crystal  space group  functional  result
Mg7In5  Cmmm  r²SCAN  atomic volume 22.5 Å3/atom
BeCdSn2As4  I-4  HSE06  calculated minimum direct band gap 0.79 eV